{"formula": "Rh2NiInB", "sg": "P4/mmm", "case": "neutral In vacancy, 30-atom cell", "xc": "r2SCAN meta-GGA", "mean outward NN displacement Δr around the defect [Å]": 0.013, "largest displacement of a host atom [Å]": 0.044}
{"formula": "Ga1 N4 Sc2 Y1", "sg": "No. 6", "case": "neutral N-site vacancy (next to 1 Ga, 1 Sc and 2 Y), 32-atom host supercell", "xc": "HSE06 hybrid DFT", "mean outward NN displacement Δr around the defect [Å]": -0.024, "largest displacement of a host atom [Å]": 0.186}
{"formula": "Hf4 N8 Nb3 Ta1", "sg": "No. 6", "case": "neutral Ta-on-Nb antisite defect (site 3 of 3), 32-atom host supercell", "xc": "r2SCAN meta-GGA", "mean outward NN displacement Δr around the defect [Å]": -0.019, "largest displacement of a host atom [Å]": 0.021}
{"formula": "Co1 Ir1 Sc2", "sg": "No. 225", "case": "neutral Sc-site vacancy, 32-atom host supercell", "xc": "r2SCAN meta-GGA", "mean outward NN displacement Δr around the defect [Å]": 0.035, "largest displacement of a host atom [Å]": 0.084}
{"formula": "Pd2 V1 Zn1", "sg": "No. 123", "case": "neutral vanadium-site vacancy, 32-atom host supercell", "xc": "r2SCAN meta-GGA", "mean outward NN displacement Δr around the defect [Å]": -0.014, "largest displacement of a host atom [Å]": 0.046}
{"formula": "Ge4 Si5 Sn3", "sg": "No. 1", "case": "neutral Ge-site vacancy (site 4 of 4), 24-atom host supercell", "xc": "r2SCAN meta-GGA", "mean outward NN displacement Δr around the defect [Å]": -0.591, "largest displacement of a host atom [Å]": 2.155}
{"formula": "F3 Mo1 Na3 O3", "sg": "No. 146", "case": "neutral F-site vacancy, 30-atom host supercell", "xc": "HSE06 hybrid DFT", "mean outward NN displacement Δr around the defect [Å]": 0.131, "largest displacement of a host atom [Å]": 0.214}
{"formula": "Al1 Hf4 N2 Zn1", "sg": "No. 187", "case": "neutral N-site vacancy, 32-atom host supercell", "xc": "r2SCAN meta-GGA", "mean outward NN displacement Δr around the defect [Å]": 0.041, "largest displacement of a host atom [Å]": 0.044}
{"formula": "Hf2 N4 Sc1 Zr1", "sg": "No. 10", "case": "neutral Sc-site vacancy, 32-atom host supercell", "xc": "r2SCAN meta-GGA", "mean outward NN displacement Δr around the defect [Å]": 0.092, "largest displacement of a host atom [Å]": 0.105}
{"formula": "Si6 Ti3 V4 Zr3", "sg": "No. 38", "case": "neutral Si-site vacancy (next to 2 Si, 2 Ti, 4 V and 3 Zr), 32-atom host supercell", "xc": "r2SCAN meta-GGA", "mean outward NN displacement Δr around the defect [Å]": -0.042, "largest displacement of a host atom [Å]": 0.524}
{"formula": "Mo1 S6 Se2 Ta3", "sg": "No. 44", "case": "neutral Ta-site vacancy (next to 4 S and 2 Se), 24-atom host supercell", "xc": "r2SCAN+D3(BJ)", "mean outward NN displacement Δr around the defect [Å]": -0.093, "largest displacement of a host atom [Å]": 0.530}
{"formula": "Pd5Bi2", "sg": "P-1", "case": "neutral Pd vacancy (site 2 of 4), 28-atom cell", "xc": "r2SCAN meta-GGA", "mean outward NN displacement Δr around the defect [Å]": -0.023, "largest displacement of a host atom [Å]": 0.057}
{"formula": "Zr2Ti6Si7Ge", "sg": "Cm", "case": "neutral Zr-on-Ti antisite (site 5 of 5), 32-atom cell", "xc": "r2SCAN meta-GGA", "mean outward NN displacement Δr around the defect [Å]": 0.048, "largest displacement of a host atom [Å]": 0.062}
{"formula": "Ca1 In4 Pd1", "sg": "No. 11", "case": "neutral Pd-site vacancy, 24-atom host supercell", "xc": "r2SCAN meta-GGA", "mean outward NN displacement Δr around the defect [Å]": -0.104, "largest displacement of a host atom [Å]": 0.306}
{"formula": "Ba1 Pt2 Zn2", "sg": "No. 139", "case": "neutral Ba-site vacancy, 25-atom host supercell", "xc": "r2SCAN meta-GGA", "mean outward NN displacement Δr around the defect [Å]": -0.031, "largest displacement of a host atom [Å]": 0.113}
{"formula": "Cu1 Sc1 Sr1 Te3", "sg": "No. 11", "case": "neutral Sr-site vacancy, 24-atom host supercell", "xc": "r2SCAN meta-GGA", "mean outward NN displacement Δr around the defect [Å]": -0.009, "largest displacement of a host atom [Å]": 0.102}
{"formula": "Hf3 Se4 Te2", "sg": "No. 156", "case": "neutral Se-site vacancy (site 3 of 4), 36-atom host supercell", "xc": "r2SCAN+D3(BJ)", "mean outward NN displacement Δr around the defect [Å]": 0.022, "largest displacement of a host atom [Å]": 0.027}
{"formula": "Mo1 Ni3", "sg": "No. 223", "case": "neutral Ni-site vacancy, 32-atom host supercell", "xc": "r2SCAN meta-GGA", "mean outward NN displacement Δr around the defect [Å]": -0.028, "largest displacement of a host atom [Å]": 0.145}
{"formula": "TiNb14Al", "sg": "P4/mmm", "case": "neutral Nb vacancy (site 4 of 5), 32-atom cell", "xc": "r2SCAN meta-GGA", "mean outward NN displacement Δr around the defect [Å]": -0.199, "largest displacement of a host atom [Å]": 0.228}
{"formula": "Ti3TaGe2Si6", "sg": "C222", "case": "neutral Ti vacancy (next to 4 Ge and 6 Si), 48-atom cell", "xc": "r2SCAN meta-GGA", "mean outward NN displacement Δr around the defect [Å]": -0.044, "largest displacement of a host atom [Å]": 0.117}
{"formula": "Ta4Co5Sb5", "sg": "I-4", "case": "neutral Co vacancy (8-fold site), 28-atom cell", "xc": "r2SCAN meta-GGA", "mean outward NN displacement Δr around the defect [Å]": -0.050, "largest displacement of a host atom [Å]": 0.096}
{"formula": "Hf4 S5 Te3", "sg": "No. 6", "case": "neutral Hf-site vacancy (site 4 of 4), 24-atom host supercell", "xc": "r2SCAN+D3(BJ)", "mean outward NN displacement Δr around the defect [Å]": 0.082, "largest displacement of a host atom [Å]": 1.806}
{"formula": "As1 Ga5 In2 P6", "sg": "No. 1", "case": "neutral P-site vacancy (site 1 of 6), 42-atom host supercell", "xc": "r2SCAN meta-GGA", "mean outward NN displacement Δr around the defect [Å]": -0.234, "largest displacement of a host atom [Å]": 0.460}
{"formula": "LaPd2Al2", "sg": "P4/nmm", "case": "neutral Pd-on-Al antisite (4-fold site), 30-atom cell", "xc": "r2SCAN meta-GGA", "mean outward NN displacement Δr around the defect [Å]": 0.131, "largest displacement of a host atom [Å]": 0.133}
{"formula": "Ba1 Br1 Ca1 Sb1", "sg": "No. 166", "case": "neutral Br-site vacancy, 32-atom host supercell", "xc": "r2SCAN meta-GGA", "mean outward NN displacement Δr around the defect [Å]": 0.144, "largest displacement of a host atom [Å]": 0.266}
{"formula": "C1 O4 Ti8", "sg": "No. 115", "case": "neutral Ti-site vacancy (next to 3 O), 26-atom host supercell", "xc": "r2SCAN meta-GGA", "mean outward NN displacement Δr around the defect [Å]": -0.023, "largest displacement of a host atom [Å]": 0.160}
{"formula": "Ge6 Si1 Sn1", "sg": "No. 8", "case": "neutral Sn-site vacancy (next to 2 Ge and 2 Si), 32-atom host supercell", "xc": "r2SCAN meta-GGA", "mean outward NN displacement Δr around the defect [Å]": -0.188, "largest displacement of a host atom [Å]": 0.395}
{"formula": "Al3 Cu2 Rh1 Zr3", "sg": "No. 157", "case": "neutral Al-site vacancy, 27-atom host supercell", "xc": "r2SCAN meta-GGA", "mean outward NN displacement Δr around the defect [Å]": 0.007, "largest displacement of a host atom [Å]": 0.087}
{"formula": "Ge4SSe3", "sg": "Pc", "case": "neutral Ge vacancy (site 2 of 4), 32-atom cell", "xc": "r2SCAN+rVV10", "mean outward NN displacement Δr around the defect [Å]": 0.038, "largest displacement of a host atom [Å]": 0.635}
{"formula": "I1 Na1 O3", "sg": "No. 62", "case": "neutral Na-site vacancy, 40-atom host supercell", "xc": "HSE06 hybrid DFT", "mean outward NN displacement Δr around the defect [Å]": 0.182, "largest displacement of a host atom [Å]": 0.428}
{"formula": "Fe1 Ga1 Rh1 Zr1", "sg": "No. 216", "case": "neutral Zr-on-Ga antisite defect, 32-atom host supercell", "xc": "r2SCAN meta-GGA", "mean outward NN displacement Δr around the defect [Å]": -0.005, "largest displacement of a host atom [Å]": 0.066}
{"formula": "Fe1 Ge2 La1 Ru1", "sg": "No. 119", "case": "neutral Ge-site vacancy, 25-atom host supercell", "xc": "r2SCAN meta-GGA", "mean outward NN displacement Δr around the defect [Å]": -0.356, "largest displacement of a host atom [Å]": 0.699}